Relaxed structures from a DFT study of Ge on Al's site at the threading edge (a-type) dislocation in AlN (P63mc)

They can include metastable forms and reference structures, such as a clean host or a free molecule. Learned potentials proposed many of the starting structures, and made any amorphous part.

The defect in the dipole's cell (Al339GeN340, charge +1), relaxed in r2SCAN:
680
Lattice="26.4386 0 -0.0002 1.6211 26.9622 -0.0001 0 0 9.9566" pbc="T T T"
Al 22.189 16.177 0.004
Al 23.458 19.049 0.01
Al 20.931 19.069 0.012
Al 18.1 19.348 0.003
Al 26.271 19.326 0.001
Al 20.342 21.909 0.032
Al 23.969 21.876 0.02
N 8.98 9.061 1.818
N 18.92 0.205 1.9
N 22.187 0.178 1.899
N 15.625 0.342 1.9
N 25.479 0.262 1.898
N 2.367 0.421 1.897
N 12.3 0.538 1.9
N 5.696 0.587 1.898
N 8.997 0.649 1.9
N 20.569 2.831 1.894
N 23.808 2.844 1.894
N 0.64 2.94 1.895
N 17.324 2.903 1.896
N 3.958 3.103 1.896
N 14.035 3.059 1.898
N 7.324 3.302 1.9
N 10.681 3.279 1.9
N 19.007 5.522 1.891
N 22.189 5.487 1.889
N 25.38 5.532 1.891
N 15.803 5.635 1.896
N 2.167 5.655 1.895
N 12.528 5.842 1.903
N 5.464 5.871 1.903
N 8.984 6.245 1.929
N 20.658 8.19 1.882
N 23.725 8.191 1.881
N 17.613 8.285 1.882
N 26.777 8.289 1.881
N 3.333 8.478 1.877
N 14.625 8.464 1.879
N 11.751 8.737 1.855
N 6.204 8.764 1.853
N 22.191 10.885 1.874
N 19.209 10.955 1.875
N 25.175 10.952 1.874
N 1.679 11.144 1.876
N 16.271 11.143 1.877
N 4.583 11.389 1.869
N 13.368 11.376 1.87
N 7.482 11.629 1.854
N 10.477 11.622 1.855
N 20.716 13.608 1.869
N 23.664 13.602 1.868
N 17.808 13.819 1.877
N 26.576 13.809 1.875
N 3.048 14.046 1.875
N 14.899 14.046 1.876
N 5.98 14.249 1.869
N 11.973 14.246 1.869
N 8.978 14.317 1.866
N 22.189 16.232 1.851
N 19.332 16.473 1.875
N 25.049 16.453 1.872
N 1.506 16.707 1.877
N 16.435 16.72 1.879
N 4.456 16.894 1.876
N 13.49 16.899 1.877
N 7.462 16.991 1.874
N 10.489 16.992 1.875
N 20.91 19.124 1.86
N 23.476 19.106 1.856
N 18.077 19.375 1.882
N 26.296 19.352 1.878
N 2.833 19.524 1.881
N 15.104 19.543 1.883
N 5.888 19.636 1.881
N 12.058 19.647 1.882
N 8.975 19.679 1.881
N 23.928 21.829 1.914
N 20.401 21.852 1.917
N 27.318 22.048 1.902
N 17.033 22.088 1.904
N 4.152 22.211 1.894
N 13.782 22.246 1.895
N 7.374 22.305 1.891
N 10.575 22.319 1.891
N 22.168 24.469 1.906
N 25.492 24.538 1.904
N 18.846 24.585 1.906
N 2.397 24.716 1.898
N 15.517 24.789 1.9
N 5.705 24.874 1.896
N 12.234 24.928 1.897
N 8.976 24.956 1.895
Al 22.196 20.667 2.373
Al 18.933 2.017 2.474
Al 22.189 1.987 2.474
Al 25.46 2.065 2.474
Al 2.33 2.217 2.475
Al 15.652 2.151 2.474
Al 12.326 2.35 2.475
Al 5.669 2.394 2.474
Al 8.998 2.467 2.474
Al 20.589 4.631 2.475
Al 23.793 4.642 2.475
Al 0.58 4.734 2.476
Al 17.38 4.703 2.476
Al 3.855 4.893 2.478
Al 14.129 4.857 2.478
Al 7.223 5.099 2.495
Al 10.788 5.072 2.5
Al 19.104 7.317 2.479
Al 22.191 7.281 2.478
Al 25.284 7.326 2.478
Al 1.91 7.446 2.48
Al 16.049 7.43 2.48
Al 4.902 7.636 2.482
Al 13.06 7.613 2.482
Al 7.717 7.941 2.489
Al 10.228 7.918 2.486
Al 20.68 9.976 2.478
Al 23.703 9.977 2.478
Al 17.682 10.077 2.478
Al 26.705 10.081 2.478
Al 3.216 10.275 2.475
Al 14.737 10.264 2.476
Al 6.114 10.538 2.471
Al 11.838 10.517 2.471
Al 8.978 10.761 2.469
Al 19.205 12.732 2.478
Al 22.189 12.655 2.477
Al 25.177 12.729 2.477
Al 1.667 12.937 2.475
Al 16.281 12.938 2.475
Al 4.577 13.175 2.473
Al 13.372 13.166 2.473
Al 7.495 13.379 2.474
Al 10.458 13.374 2.474
Al 20.696 15.364 2.477
Al 23.679 15.356 2.477
Al 17.806 15.607 2.478
Al 26.576 15.594 2.476
Al 3.041 15.837 2.475
Al 14.903 15.839 2.476
Al 5.986 16.023 2.475
Al 11.963 16.021 2.476
Al 8.976 16.087 2.475
Al 22.188 17.957 2.464
Al 24.964 18.232 2.468
Al 19.414 18.258 2.47
Al 1.406 18.499 2.477
Al 16.53 18.514 2.479
Al 4.395 18.678 2.475
Al 13.547 18.685 2.476
Al 7.443 18.772 2.474
Al 10.506 18.774 2.474
Al 18.617 21.117 2.459
Al 25.729 21.086 2.455
Al 2.577 21.296 2.469
Al 15.347 21.32 2.471
Al 5.793 21.418 2.472
Al 12.152 21.431 2.473
Al 8.977 21.464 2.472
Al 23.844 23.641 2.468
Al 20.487 23.663 2.469
Al 27.213 23.836 2.472
Al 17.129 23.883 2.473
Al 4.09 23.998 2.473
Al 13.84 24.039 2.474
Al 7.358 24.096 2.473
Al 10.596 24.112 2.473
Al 22.17 26.296 2.472
Al 18.869 26.403 2.473
Al 25.469 26.352 2.473
Al 2.36 26.512 2.474
Al 15.545 26.595 2.473
Al 5.684 26.671 2.473
Al 12.248 26.733 2.473
Al 8.977 26.759 2.473
N 7.687 7.846 4.341
N 10.261 7.83 4.341
N 8.977 10.731 4.327
N 22.186 17.898 4.327
N 24.96 18.203 4.349
N 18.933 2.033 4.386
N 22.19 2.004 4.385
N 25.461 2.088 4.384
N 2.33 2.246 4.385
N 15.65 2.172 4.387
N 5.672 2.421 4.39
N 12.322 2.374 4.391
N 8.998 2.49 4.391
N 20.591 4.642 4.379
N 17.385 4.715 4.381
N 23.792 4.656 4.379
N 0.576 4.752 4.38
N 3.849 4.915 4.385
N 14.134 4.874 4.386
N 7.235 5.128 4.393
N 10.768 5.106 4.392
N 19.109 7.316 4.37
N 22.191 7.283 4.371
N 25.278 7.327 4.37
N 1.894 7.439 4.368
N 16.064 7.42 4.369
N 4.869 7.611 4.361
N 13.092 7.587 4.362
N 20.678 9.97 4.366
N 23.704 9.971 4.365
N 17.678 10.063 4.366
N 26.71 10.069 4.365
N 14.733 10.244 4.365
N 3.22 10.256 4.364
N 6.117 10.509 4.352
N 11.835 10.489 4.353
N 22.188 12.645 4.361
N 19.194 12.716 4.362
N 25.186 12.714 4.361
N 1.678 12.919 4.364
N 16.27 12.919 4.366
N 13.361 13.145 4.362
N 4.589 13.155 4.361
N 7.502 13.36 4.35
N 10.451 13.354 4.351
N 20.688 15.34 4.355
N 23.685 15.333 4.354
N 17.801 15.589 4.365
N 26.581 15.576 4.363
N 3.047 15.82 4.366
N 14.898 15.821 4.367
N 5.991 16.01 4.362
N 11.958 16.008 4.363
N 8.976 16.077 4.36
N 19.419 18.231 4.354
N 1.393 18.485 4.371
N 16.543 18.499 4.373
N 4.388 18.673 4.371
N 13.554 18.678 4.372
N 7.441 18.771 4.37
N 10.508 18.771 4.37
N 22.197 20.687 4.427
N 18.64 21.121 4.403
N 25.701 21.091 4.401
N 2.56 21.307 4.388
N 15.364 21.327 4.389
N 5.786 21.43 4.381
N 12.16 21.439 4.382
N 8.977 21.474 4.379
N 20.485 23.683 4.396
N 23.843 23.659 4.395
N 17.132 23.902 4.391
N 27.209 23.859 4.389
N 4.087 24.022 4.386
N 7.358 24.116 4.384
N 10.598 24.129 4.384
N 13.842 24.057 4.387
N 22.169 26.31 4.391
N 18.866 26.423 4.391
N 25.47 26.373 4.389
N 2.36 26.541 4.386
N 15.542 26.619 4.389
N 5.686 26.699 4.387
N 8.979 26.782 4.386
N 12.247 26.755 4.387
Al 12.538 5.849 4.938
Al 5.449 5.879 4.937
Al 8.978 6.302 4.86
Al 8.979 9.001 4.939
Al 22.189 16.191 4.939
Al 18.916 0.233 4.963
Al 22.19 0.206 4.963
Al 25.486 0.295 4.962
Al 15.616 0.373 4.963
Al 2.373 0.455 4.962
Al 5.699 0.615 4.96
Al 12.294 0.566 4.961
Al 8.996 0.671 4.96
Al 17.323 2.926 4.961
Al 20.569 2.852 4.962
Al 23.81 2.867 4.961
Al 0.642 2.966 4.96
Al 3.958 3.131 4.958
Al 14.032 3.085 4.958
Al 7.323 3.328 4.952
Al 10.678 3.307 4.952
Al 19.01 5.531 4.96
Al 22.19 5.497 4.961
Al 25.377 5.543 4.959
Al 15.812 5.643 4.955
Al 2.158 5.667 4.954
Al 20.658 8.185 4.964
Al 23.725 8.187 4.963
Al 17.615 8.275 4.964
Al 26.776 8.281 4.963
Al 14.63 8.446 4.963
Al 3.328 8.461 4.962
Al 6.209 8.727 4.953
Al 11.747 8.701 4.953
Al 19.2 10.935 4.966
Al 22.191 10.868 4.967
Al 25.184 10.934 4.966
Al 1.692 11.122 4.963
Al 16.258 11.12 4.964
Al 4.597 11.364 4.961
Al 13.354 11.35 4.961
Al 7.494 11.598 4.958
Al 10.464 11.591 4.958
Al 20.705 13.579 4.966
Al 23.674 13.573 4.966
Al 17.79 13.792 4.965
Al 26.594 13.783 4.964
Al 3.066 14.021 4.963
Al 14.88 14.02 4.964
Al 5.995 14.228 4.963
Al 11.957 14.224 4.963
Al 8.977 14.3 4.961
Al 19.323 16.444 4.964
Al 25.058 16.424 4.963
Al 1.518 16.685 4.967
Al 16.423 16.696 4.968
Al 4.466 16.878 4.967
Al 13.48 16.882 4.967
Al 7.466 16.981 4.965
Al 10.485 16.982 4.965
Al 23.45 19.041 4.952
Al 20.939 19.06 4.952
Al 26.273 19.328 4.971
Al 18.098 19.35 4.974
Al 2.824 19.516 4.971
Al 15.112 19.533 4.972
Al 5.886 19.635 4.968
Al 12.06 19.644 4.969
Al 8.975 19.679 4.967
Al 20.353 21.905 4.994
Al 23.961 21.874 4.986
Al 17.026 22.112 4.973
Al 27.322 22.074 4.972
Al 4.153 22.23 4.968
Al 7.375 22.321 4.966
Al 10.575 22.332 4.966
Al 13.781 22.261 4.968
Al 22.169 24.5 4.968
Al 18.832 24.621 4.967
Al 25.504 24.574 4.966
Al 2.404 24.749 4.966
Al 15.508 24.817 4.966
Al 5.709 24.901 4.964
Al 12.23 24.95 4.964
Al 8.977 24.978 4.963
N 11.751 8.737 6.833
N 6.204 8.765 6.831
N 8.98 9.061 6.796
N 4.583 11.389 6.847
N 13.368 11.377 6.849
N 7.482 11.629 6.833
N 10.477 11.622 6.833
N 20.72 13.609 6.845
N 23.661 13.603 6.844
N 5.979 14.249 6.847
N 11.973 14.246 6.848
N 8.978 14.317 6.845
N 22.189 16.224 6.828
N 25.044 16.452 6.848
N 20.907 19.108 6.847
N 23.48 19.088 6.843
N 18.92 0.204 6.878
N 22.187 0.176 6.877
N 15.625 0.341 6.878
N 25.479 0.26 6.876
N 2.367 0.421 6.875
N 12.3 0.538 6.878
N 5.696 0.588 6.876
N 8.998 0.649 6.878
N 20.569 2.831 6.872
N 23.808 2.844 6.872
N 0.64 2.939 6.873
N 17.324 2.903 6.874
N 3.958 3.103 6.875
N 14.035 3.059 6.876
N 7.324 3.302 6.878
N 10.681 3.278 6.878
N 19.007 5.521 6.869
N 22.189 5.487 6.868
N 25.38 5.531 6.869
N 15.803 5.635 6.874
N 2.167 5.655 6.874
N 12.529 5.842 6.881
N 5.464 5.871 6.882
N 8.984 6.245 6.907
N 20.658 8.19 6.86
N 23.725 8.191 6.86
N 17.614 8.285 6.86
N 26.777 8.29 6.859
N 3.333 8.478 6.856
N 14.625 8.465 6.857
N 22.191 10.884 6.852
N 19.21 10.954 6.853
N 25.174 10.952 6.852
N 1.679 11.144 6.854
N 16.271 11.143 6.855
N 17.81 13.819 6.855
N 26.574 13.809 6.853
N 3.046 14.047 6.853
N 14.9 14.047 6.854
N 19.337 16.473 6.851
N 1.504 16.71 6.856
N 16.437 16.722 6.858
N 4.456 16.895 6.854
N 13.49 16.9 6.855
N 7.462 16.991 6.853
N 10.489 16.993 6.853
N 18.082 19.378 6.857
N 26.29 19.356 6.853
N 2.833 19.525 6.859
N 15.104 19.544 6.861
N 5.888 19.636 6.86
N 12.058 19.647 6.861
N 8.975 19.679 6.86
N 20.418 21.836 6.89
N 23.918 21.817 6.888
N 27.318 22.049 6.879
N 17.033 22.089 6.881
N 4.153 22.211 6.872
N 13.782 22.247 6.873
N 7.374 22.306 6.869
N 10.575 22.319 6.869
N 22.169 24.466 6.885
N 25.492 24.534 6.882
N 18.848 24.58 6.884
N 2.397 24.716 6.876
N 15.517 24.789 6.878
N 5.705 24.874 6.874
N 12.234 24.928 6.875
N 8.976 24.956 6.874
Al 6.114 10.538 7.449
Al 11.839 10.518 7.449
Al 8.978 10.761 7.447
Ge 22.189 17.949 7.436
Al 22.184 20.74 7.371
Al 18.609 21.12 7.44
Al 25.737 21.091 7.438
Al 2.579 21.298 7.448
Al 15.346 21.321 7.45
Al 5.793 21.418 7.45
Al 23.845 23.639 7.445
Al 20.487 23.66 7.446
Al 18.933 2.015 7.452
Al 22.189 1.987 7.452
Al 15.652 2.15 7.453
Al 25.46 2.064 7.452
Al 2.33 2.217 7.453
Al 12.327 2.349 7.453
Al 5.669 2.394 7.453
Al 8.998 2.467 7.453
Al 20.589 4.63 7.454
Al 23.793 4.642 7.454
Al 0.58 4.734 7.454
Al 17.38 4.703 7.454
Al 3.855 4.893 7.456
Al 14.129 4.856 7.456
Al 7.223 5.099 7.473
Al 10.788 5.072 7.478
Al 19.104 7.317 7.457
Al 22.191 7.281 7.456
Al 25.284 7.325 7.457
Al 1.91 7.446 7.459
Al 16.049 7.43 7.459
Al 4.902 7.636 7.46
Al 13.06 7.613 7.46
Al 7.717 7.941 7.468
Al 10.228 7.918 7.464
Al 20.68 9.975 7.456
Al 23.702 9.976 7.456
Al 17.682 10.077 7.456
Al 26.705 10.081 7.456
Al 3.216 10.275 7.454
Al 14.737 10.265 7.454
Al 19.205 12.73 7.455
Al 22.189 12.652 7.457
Al 25.176 12.727 7.454
Al 1.666 12.937 7.453
Al 16.282 12.938 7.454
Al 4.576 13.176 7.451
Al 13.373 13.167 7.451
Al 7.495 13.379 7.452
Al 10.459 13.374 7.452
Al 20.677 15.35 7.465
Al 23.698 15.342 7.465
Al 17.803 15.607 7.454
Al 26.578 15.593 7.453
Al 3.041 15.838 7.453
Al 14.904 15.84 7.454
Al 5.985 16.023 7.453
Al 11.964 16.022 7.454
Al 8.976 16.087 7.453
Al 19.39 18.247 7.46
Al 24.99 18.221 7.457
Al 1.408 18.502 7.454
Al 16.528 18.517 7.456
Al 4.395 18.679 7.453
Al 13.547 18.686 7.455
Al 7.443 18.772 7.452
Al 10.507 18.774 7.453
Al 12.152 21.431 7.451
Al 8.977 21.464 7.451
Al 27.215 23.837 7.451
Al 17.128 23.883 7.452
Al 4.09 23.999 7.451
Al 13.839 24.04 7.452
Al 7.358 24.096 7.451
Al 10.596 24.112 7.452
Al 22.17 26.295 7.451
Al 18.87 26.401 7.451
Al 25.469 26.351 7.451
Al 2.36 26.512 7.452
Al 15.545 26.595 7.452
Al 5.684 26.671 7.451
Al 12.248 26.733 7.452
Al 8.977 26.759 7.451
N 19.109 7.316 9.349
N 22.191 7.284 9.349
N 25.278 7.327 9.348
N 1.894 7.439 9.346
N 16.064 7.42 9.347
N 4.869 7.611 9.339
N 13.092 7.587 9.341
N 7.687 7.847 9.319
N 10.261 7.83 9.319
N 20.678 9.97 9.344
N 23.704 9.972 9.344
N 17.678 10.064 9.344
N 26.709 10.069 9.343
N 14.734 10.244 9.343
N 3.22 10.257 9.342
N 6.117 10.509 9.33
N 11.835 10.489 9.332
N 8.977 10.731 9.305
N 22.188 12.647 9.34
N 19.195 12.718 9.339
N 25.185 12.715 9.338
N 1.678 12.919 9.342
N 16.27 12.919 9.343
N 13.361 13.145 9.34
N 4.588 13.155 9.339
N 7.502 13.36 9.328
N 10.451 13.354 9.329
N 20.691 15.343 9.332
N 23.683 15.336 9.331
N 17.803 15.589 9.342
N 26.579 15.576 9.339
N 3.046 15.82 9.343
N 14.899 15.821 9.345
N 5.99 16.01 9.34
N 11.958 16.008 9.341
N 8.976 16.077 9.339
N 22.187 17.895 9.287
N 19.426 18.229 9.332
N 24.954 18.201 9.328
N 1.39 18.485 9.347
N 16.546 18.499 9.35
N 4.387 18.673 9.35
N 7.441 18.77 9.349
N 10.509 18.771 9.349
N 18.933 2.032 9.364
N 22.19 2.004 9.363
N 25.461 2.088 9.362
N 2.33 2.246 9.363
N 15.65 2.172 9.365
N 5.672 2.421 9.368
N 12.322 2.374 9.369
N 8.998 2.49 9.369
N 20.591 4.642 9.357
N 17.385 4.715 9.359
N 23.792 4.656 9.357
N 0.576 4.752 9.358
N 3.849 4.915 9.363
N 14.134 4.874 9.364
N 7.235 5.128 9.371
N 10.768 5.106 9.37
N 13.555 18.677 9.351
N 22.196 20.687 9.396
N 18.637 21.12 9.38
N 25.704 21.09 9.379
N 2.56 21.306 9.367
N 15.364 21.326 9.367
N 5.786 21.429 9.36
N 12.16 21.439 9.36
N 8.977 21.474 9.358
N 20.484 23.68 9.371
N 23.844 23.657 9.37
N 17.131 23.902 9.37
N 27.209 23.858 9.368
N 4.087 24.021 9.364
N 7.358 24.116 9.362
N 10.598 24.129 9.362
N 13.842 24.057 9.365
N 22.169 26.309 9.37
N 18.866 26.422 9.368
N 25.47 26.373 9.366
N 2.36 26.54 9.365
N 15.542 26.619 9.367
N 5.686 26.699 9.365
N 8.979 26.782 9.365
N 12.247 26.755 9.366
Al 8.978 6.302 9.838
Al 18.916 0.233 9.942
Al 22.19 0.206 9.942
Al 25.486 0.295 9.941
Al 15.616 0.373 9.941
Al 2.373 0.455 9.941
Al 5.699 0.615 9.939
Al 12.294 0.566 9.939
Al 8.996 0.671 9.938
Al 17.323 2.926 9.939
Al 20.569 2.852 9.94
Al 23.81 2.867 9.94
Al 0.642 2.966 9.938
Al 3.958 3.131 9.936
Al 14.032 3.085 9.936
Al 7.323 3.328 9.93
Al 10.678 3.307 9.93
Al 19.01 5.531 9.938
Al 22.19 5.498 9.939
Al 25.377 5.543 9.937
Al 15.812 5.644 9.934
Al 2.158 5.667 9.933
Al 12.538 5.849 9.916
Al 5.449 5.879 9.915
Al 20.658 8.185 9.942
Al 23.725 8.187 9.942
Al 17.615 8.275 9.942
Al 26.776 8.281 9.941
Al 14.63 8.446 9.941
Al 3.328 8.462 9.941
Al 6.209 8.727 9.931
Al 11.747 8.701 9.931
Al 8.979 9.001 9.917
Al 19.2 10.936 9.945
Al 22.191 10.869 9.946
Al 25.184 10.935 9.944
Al 1.692 11.122 9.942
Al 16.258 11.12 9.942
Al 4.597 11.364 9.939
Al 13.354 11.35 9.939
Al 7.494 11.598 9.936
Al 10.464 11.591 9.936
Al 17.79 13.792 9.944
Al 26.594 13.783 9.944
Al 3.066 14.021 9.942
Al 14.88 14.02 9.943
Al 5.994 14.228 9.941
Al 11.957 14.224 9.941
Al 8.977 14.3 9.939
Al 1.517 16.684 9.946
Al 16.424 16.695 9.947
Al 4.465 16.878 9.945
Al 13.48 16.881 9.946
Al 7.465 16.981 9.943
Al 10.485 16.981 9.944
Al 5.885 19.635 9.947
Al 12.06 19.644 9.947
Al 8.975 19.679 9.945
Al 4.153 22.23 9.947
Al 7.375 22.32 9.944
Al 10.575 22.332 9.944
Al 13.78 22.261 9.947
Al 22.168 24.499 9.947
Al 18.831 24.622 9.947
Al 25.504 24.575 9.946
Al 2.404 24.749 9.945
Al 15.508 24.817 9.945
Al 5.709 24.901 9.943
Al 12.23 24.95 9.942
Al 8.977 24.978 9.942
Al 20.705 13.579 9.95
Al 23.674 13.574 9.95
Al 19.322 16.443 9.952
Al 25.058 16.423 9.951
Al 2.822 19.515 9.951
Al 15.113 19.532 9.952
Al 17.024 22.112 9.954
Al 27.323 22.074 9.953
